Computed values

We ran r²SCAN+rVV10 on dicarbonyl(methylcyclopentadienyl)(nitrosyl)molybdenum adsorbed on a full inhibitor layer of (dimethylamino)trimethylsilane (bound by SiMe3(NMe2) → SiC5H14N* + ½ H2; 2.0 per nm²) on clean (110) surface of tungsten (1.48 nm² cell) and found that its nearest molecule-to-inhibitor H-H distance is 2.14 Å, its h(Mo) of the precursor above the uppermost heavy atom of the unperturbed layer is 2.0 Å and its q$_{Bader}$ of the adsorbed molecule is -0.04 e. When (cyclopentadienyl)tris(dimethylamido)hafnium adsorbed on a full inhibitor layer of 2,2,6,6-tetramethyl-3,5-heptanedione (enol) (bound by Hthd + NH2* → C11H19O2* + NH3; 1.7 per nm²) on a-Si$_{3}$N$_{4}$ slab terminated by NH$_{2}$ (4.3 nm⁻²) and NH (4.3 nm⁻²) (1.16 nm² cell) is calculated with r²SCAN+rVV10 (remark: one patch of a glass that a learned potential made; the slab has a lower form), the nearest molecule-to-inhibitor H-H distance is 2.06 Å, the h(Hf) of the precursor above the uppermost heavy atom of the unperturbed layer is 2.6 Å and the q$_{Bader}$ of the adsorbed molecule is 0.01 e. When bis(ethylcyclopentadienyl)ruthenium adsorbed on a full inhibitor layer of acetylacetone (enol) (bound by Hacac + OH* → C5H7O2* + H2O; 3.6 per nm²), less one molecule per cell, on amorphous Al$_{2}$O$_{3}$ with 7.2 OH per 100 Å² of surface (1.11 nm² cell) is calculated with r²SCAN+rVV10 (remark: one patch of a glass that a learned potential made; the slab has a lower form), the nearest molecule-to-inhibitor H-H distance is 2.06 Å, the h(Ru) of the precursor above the uppermost heavy atom of the unperturbed layer is 1.4 Å and the q$_{Bader}$ of the adsorbed molecule is 0.00 e. When tetrakis(dimethylamido)hafnium adsorbed on a full inhibitor layer of ethanethiol (bound by EtSH → C2H5S* + ½ H2; 6.3 per nm²), less one molecule per cell, on clean (0001) surface of ruthenium (1.57 nm² cell) is calculated with r²SCAN+rVV10, the nearest molecule-to-inhibitor H-H distance is 2.23 Å, the h(Hf) of the precursor above the uppermost heavy atom of the unperturbed layer is 3.7 Å and the q$_{Bader}$ of the adsorbed molecule is 0.01 e. We ran r²SCAN+rVV10 on (cyclopentadienyl)tris(dimethylamido)hafnium adsorbed on a full inhibitor layer of pivalic acid (bound by tBuCOOH → C5H9O2* + ½ H2; 3.4 per nm²) on clean (111) surface of copper (1.48 nm² cell) and found that its nearest molecule-to-inhibitor H-H distance is 2.21 Å, its h(Hf) of the precursor above the uppermost heavy atom of the unperturbed layer is 3.9 Å and its q$_{Bader}$ of the adsorbed molecule is 0.01 e. When tricarbonyl(1,3-cyclohexadiene)ruthenium adsorbed on a full inhibitor layer of butylphosphonic acid (bound by BuPO3H2 → PC4H10O3* + ½ H2; 5.6 per nm²), less one molecule per cell, on bare TiN(100) (1.78 nm² cell) is calculated with r²SCAN+rVV10, the nearest molecule-to-inhibitor H-H distance is 2.18 Å, the h(Ru) of the precursor above the uppermost heavy atom of the unperturbed layer is 1.6 Å and the q$_{Bader}$ of the adsorbed molecule is -0.01 e. We ran r²SCAN+rVV10 on bis(ethylcyclopentadienyl)ruthenium adsorbed on a full inhibitor layer of aniline (bound by aniline + OH* → C6H6N* + H2O; 4.2 per nm²), less one molecule per cell, on amorphous HfO$_{2}$ with 6.7 OH per 100 Å² of surface (1.19 nm² cell) (remark: one patch of a glass that a learned potential made) and found that its nearest molecule-to-inhibitor H-H distance is 2.24 Å, its h(Ru) of the precursor above the uppermost heavy atom of the unperturbed layer is 0.7 Å and its q$_{Bader}$ of the adsorbed molecule is -0.01 e. We ran r²SCAN+rVV10 on bis(tert-butylimido)bis(dimethylamido)molybdenum adsorbed on a full inhibitor layer of butanal (bound by butanal → C4H7O* + ½ H2; 5.9 per nm²), less one molecule per cell, on bare Mo(110) (1.54 nm² cell) and found that its nearest molecule-to-inhibitor H-H distance is 2.19 Å, its h(Mo) of the precursor above the uppermost heavy atom of the unperturbed layer is 3.1 Å and its q$_{Bader}$ of the adsorbed molecule is 0.01 e. We ran r²SCAN+rVV10 on tetrakis(dimethylamido)hafnium adsorbed on a full inhibitor layer of aniline (bound by aniline + OH* → C6H6N* + H2O; 3.6 per nm²) on native cobalt oxide, modelled as wurtzite CoO(0001) with 5.7 bridging OH/nm² (1.40 nm² cell) and found that its nearest molecule-to-inhibitor H-H distance is 2.21 Å, its h(Hf) of the precursor above the uppermost heavy atom of the unperturbed layer is 1.6 Å and its q$_{Bader}$ of the adsorbed molecule is 0.00 e. We ran r²SCAN+rVV10 on bis(cyclopentadienyl)ruthenium adsorbed on a full inhibitor layer of (dimethylamino)trimethylsilane (bound by SiMe3(NMe2) + H* → SiC3H9* + C2H7N; 2.8 per nm²) on amorphous SiO$_{2}$ with 4.1 OH per 100 Å² of surface (1.45 nm² cell) (remark: one patch of a glass that a learned potential made; the slab has a lower form) and found that its nearest molecule-to-inhibitor H-H distance is 2.23 Å, its h(Ru) of the precursor above the uppermost heavy atom of the unperturbed layer is 1.5 Å and its q$_{Bader}$ of the adsorbed molecule is 0.01 e.